Task: estimate the DFT-HSE06 result for interstitial H near the interface of SiO2 on Si0.75Ge0.25(110) strained to Si (0.6 Å into the Si0.75Ge0.25 from interface 2, bonded to 2 Si at charge +1, bonded to 1 Si at charge -1) (remark: one site in one model; a metastable level; this method missed its lab check).
Answer: 0/-1 trap level above the valence band edge of amorphous SiO$_2$ 4.17 eV and (0/-1) charge transition level below the CBM of amorphous SiO$_2$ 3.31 eV

Task: estimate the optB88-vdW//rev-vdW-DF2 result for SiH$_2$N(C(CH$_3$)(NCH(CH$_3$)$_2$))(CH(CH$_3$)$_2$) adsorbed at the CoSi$_2$(110) facet with mixed cobalt and silicon termination (remark: the same calculation in rev-vdW-DF2 missed its lab check).
Answer: formation energy with CH$_4$(g), NH$_3$(g), SiH$_4$(g) and H$_2$(g) as reference species 4.41 eV

Q: What does LAK on r²SCAN geometries give for In-doped ZnO (P63mc, 6.25% of Zn sites substituted, 2.6×10²¹ cm⁻³) (periodic neutral impurities, r2SCAN lattice of the undoped host, spin-orbit coupling neglected) (remark: not checked against measurements)?
A: The doping-induced valence band edge shift (aligned at the host cores) is -0.017 eV, the valence-band-edge spectral weight after doping is 85 %, the atom-projected weight of In at the valence band edge E$_V$ is 0.1 %, the doping-induced conduction band edge shift (aligned at the host cores) is -0.304 eV, the Bloch spectral weight of the CB edge is 96 % and the indium character of the conduction band edge is 12 %.

Q: What does transition-state theory on HSE06-D3(BJ)//r²SCAN+rVV10 give for WCl5 adsorbed on amorphous Si3N4 with 4.3 NH2 and 4.3 NH per nm² (1.16 nm² cell) (remark: not checked against measurements; includes a surface proton's move; one patch of a glass that a learned potential made; the slab has a lower form)?
A: The E$_a$(molecular desorption, 250 °C) in the Arrhenius rate law is 2.52 eV, the lg(k$_{des}$/s⁻¹), molecular desorption, T = 150 °C is -11.2, the lg(k$_{des}$/s⁻¹), molecular desorption, T = 250 °C is -5.4, the lg(k$_{des}$/s⁻¹), molecular desorption, T = 350 °C is -1.6 and the lg(k$_{des}$/s⁻¹), molecular desorption, T = 450 °C is 1.2.